Calculated properties

| compound | case | functional | remark | result |
|---|---|---|---|---|
| gaseous SeMe(CF3) | name: methyl(trifluoromethyl)selenium | binary-encounter-Bethe (BEB) theory on G0W0 levels//ωB97X-D3(BJ) | not checked against measurements | total electron-impact ionization cross section at 10 eV 0.0964 Å²; total electron-impact ionization cross section at 12 eV 0.488 Å²; total electron-impact ionization cross section at 15 eV 1.33 Å²; total electron-impact ionization cross section at 20 eV 3.34 Å²; total electron-impact ionization cross section at 30 eV 6.96 Å²; total electron-impact ionization cross section at 50 eV 10.4 Å² |
| the reaction AlI3* → AlI2* + I* on Al-terminated γ-TiAl(110) precovered with 17.5 F per nm² | 1.37 nm² cell | r2SCAN+rVV10//rev-vdW-DF2 | the same calculation in rev-vdW-DF2 missed its lab check on clean surfaces' barriers; the layer has a lower arrangement that the search missed; the surface itself rearranges; the layer rearranges into a lower form than its reference; the search may have missed a lower arrangement of the layer; may include a further rebuilding of the surface; the path may rise further; any barrier to entering the layer is left out; only an estimate, as no saddle converged; the slab's lower magnetic state isn't used | energy of the transition state relative to the gas-phase reactant -0.93 eV |
| clean wurtzite ZnO(10-10) | O atom (in C9H21O3Ti; bonded to C and Ti) of the adsorbed product of the step Ti(OiPr)4 → Ti(OiPr)3* + OiPr*, coverage 0.75 per nm² | PBEsol ΔSCF on r2SCAN+rVV10 geometries | its lab check passed, but had no case like this; the product may have lower forms | core-level O 1s binding energy (from the vacuum level of the adsorbate-free surface, calibrated to one measured line) 537.14 eV; core-level O 1s binding-energy shift (relative to the substrate's own line) 1.52 eV |
| amorphous HfO2 between Ti3AlC(001) electrodes | O atom (bonded to 3 Hf at 2.03 to 2.29 Å; 3.3 Å from the defect's centre; 4.4 Å into the amorphous HfO2 from the electrode's outer plane) at interstitial O (1.8 Å into the amorphous HfO2 from the electrode's outer plane) in a stack | PBEsol ΔSCF on r2SCAN geometries | atoms' shifts narrowly missed their lab check; one small model of the interface; the stack's own moments are left out; the oxide's binding energies are probably too high | core-level O 1s binding energy (from the Fermi level, calibrated to one measured line) 531.65 eV |
| interstitial hydrogen in amorphous indium gallium tin oxide (In:Ga:Sn = 4:1:1) | 155-atom sample no. 4 | DD-PBE0 + transition-state theory with r2SCAN prefactors | a learned potential made the glass; the activation energy is too high, to judge by measurements on In-Ga-Zn oxides | log10 of the defect's diffusivity in cm²/s (charge +1, at 100 °C) -21.1; log10 of the defect's diffusivity in cm²/s (charge +1, at 200 °C) -16.8; log10 of the defect's diffusivity in cm²/s (charge +1, at 300 °C) -14.0; log10 of the defect's diffusivity in cm²/s (charge +1, at 400 °C) -12.0 |
| F-43m SiGe host with vanadium incorporated at 3.12% of the silicon lattice positions (7.3×10²⁰ cm⁻³) | ordered alloy, periodic array of neutral dopants, at the undoped r2SCAN lattice, no spin-orbit coupling | TASK on r2SCAN geometries | not checked against measurements | share of the conduction band edge on V 17 %; spin splitting of the conduction band edge (minority minus majority) 0.045 eV |
| vanadium-doped silicon (Fd-3m) with a substitutional dopant concentration of 7.7×10²⁰ cm⁻³ (1.56 at.%) | periodic array of neutral dopants, at the undoped r2SCAN lattice, no spin-orbit coupling | LAK on r2SCAN geometries | not checked against measurements; the conduction band edge is ill-defined | shift on doping of the lowest level into which the conduction band edge splits (majority spin) 0.000 eV; spectral weight of the lowest level into which the conduction band edge splits (majority spin) 50 %; shift on doping of the second-lowest level into which the conduction band edge splits (majority spin) 0.202 eV; spectral weight of the second-lowest level into which the conduction band edge splits (majority spin) 21 %; shift on doping of the third-lowest level into which the conduction band edge splits (majority spin) 0.317 eV; spectral weight of the third-lowest level into which the conduction band edge splits (majority spin) 19 % |
| initially bare Pd(111), after adsorbing 5.1 Cl per nm² | reaction 1/2 Cl2(g) → Cl(surface), 0.79 nm² cell | rev-vdW-DF2//r2SCAN+rVV10 | r2SCAN+rVV10 missed its lab check; its electronic state is in doubt; r2SCAN+rVV10's magnetism here may be an artefact | mean reaction energy (from zero up to this coverage) -1.78 eV; mean reaction energy (from 3.8 per nm² up to this coverage) -1.70 eV |
| deprotonation of [WO2(C2H3O2)(OH)(H2O)2] to [WO2(C2H3O2)(OH)2(H2O)]⁻ and H⁺ in aqueous solution | ligand, in any protonation state: acetate | ωB97M-V/SMD//B3LYP-D4 with no outer waters and a literature proton hydration energy | this method missed its lab check; the method's mean absolute error on like measurements is 4.1 log units | pKa at 25 °C -0.8; standard Gibbs energy of reaction at 25 °C -4.5 kJ/mol |
| aqueous [NbO(C3H2O4)(C3H3O4)(H2O)2] complex | pentagonal bipyramidal, singlet, ligand bound by 4 carboxyl O, protonated at carboxyl O; ligand, in any protonation state: malonate | B3LYP-D4/C-PCM with 12 explicit outer waters | - | mean bond length from Nb to the ligand's carboxyl O 2.137 Å; mean bond length from Nb to oxo 1.734 Å; mean bond length from Nb to water 2.210 Å; number of hydrogen bonds donated to the outer waters 4; number of hydrogen bonds accepted from the outer waters 6 |
| reaction Hf(CH3O)(MeCp)2(NH2)* → Hf(CH3O)(MeCp)2(NH)* + H* on Hf/N-terminated HfN(100) | - | harmonic transition-state theory on RPBE//rev-vdW-DF2 | - | log10 of the forward rate constant in s⁻¹ (200 °C) -0.1; log10 of the forward rate constant in s⁻¹ (300 °C) 2.2; log10 of the forward rate constant in s⁻¹ (400 °C) 3.8; log10 of the backward rate constant in s⁻¹ (300 °C, per site at unit coverages) -0.3 |
| TiN(111), with a full layer of NH in the places of the next N | reaction N-H* + ZnEt2 → N-ZnEt* + C2H6 (first ligand exchange), 0.93 nm² cell | r2SCAN+rVV10 | - | Bader charge of the reacting H atom at the transition state 0.38 e; Bader charge of the reacting Zn atom at the transition state 0.99 e; Bader charge of the reacting C atom at the transition state -0.32 e |